First-principles data

According to PBEsol, CrB-type CaSi in #63 (under 4 GPa) (remark: doubtful) has an average Fermi velocity of 3.435 10⁵ m/s.
According to LDA, cubic In3Lu in #221 (remark: doubtful) has an average Fermi velocity of 7.143 10⁵ m/s.
At the r2SCAN level, cubic Ir3Si in #221 (fixed Ni3Si cell) (remark: doubtful) shows an average Fermi velocity of 4.070 10⁵ m/s.
At the LDA level, AuCu3-type YIn3 in Pm-3m (-1.5% biaxial strain in the (001) plane) (remark: doubtful) shows an average Fermi velocity of 7.065 10⁵ m/s.
According to r2SCAN, L12 Pd3Ti (ε_[001] = -0.8%, uniaxial) has an average Fermi velocity of 2.696 10⁵ m/s, a directionally averaged bare plasma frequency of 2.677 eV, a Drude ħω_p (ab-plane component) of 2.695 eV, a c-axis Drude plasma frequency of 2.641 eV, a (ρλ)_avg over directions of 31.62 10⁻¹⁶ Ω m² and a (ρλ)_ab of 31.92 10⁻¹⁶ Ω m².
According to r2SCAN, tetragonal AlCuTi2 in #123 (remark: doubtful) has an average Fermi velocity of 2.476 10⁵ m/s.
At the PBE level, L10 CuNi in #123 shows an average Fermi velocity of 2.795 10⁵ m/s.
At the WC level, B2 RuZr in #221 (+1.5% (001) biaxial strain) (remark: doubtful) shows an average Fermi velocity of 5.888 10⁵ m/s.
At the WC level, hexagonal TiGe in #194 (remark: doubtful) shows an average Fermi velocity of 3.077 10⁵ m/s.
According to r2SCAN, RuAl in P4/mmm (on the lattice of RuIr) (remark: doubtful) has an average Fermi velocity of 4.667 10⁵ m/s.
According to PBE, 4H-Ag (relaxed from P63/mmc) (remark: doubtful) has an average Fermi velocity of 13.39 10⁵ m/s and an energy relative to fcc of -2.08 meV/atom.
According to PBE, cubic ReO3 in #221 (ε = -2.25% along [110], all other strain components zero) has an average Fermi velocity of 8.887 10⁵ m/s.